* ScCuSi (Cmcm): r2SCAN meta-GGA heat of formation -0.47 eV/atom
* TlSrI3 (R-3): r2SCAN+rVV10 heat of formation -1.42 eV/atom
* CaMgGe (Pnma): r2SCAN meta-GGA heat of formation -0.66 eV/atom
* HfH2Br2 (P-3m1): optB86b-vdW heat of formation -0.77 eV/atom